Compound, Space group, Theory, Volume [Å³/atom]
FeCr2TiTe6, P-31m, r2SCAN, 25
Hf6AlP2, "I222, no. 23", r²SCAN+rVV10, 18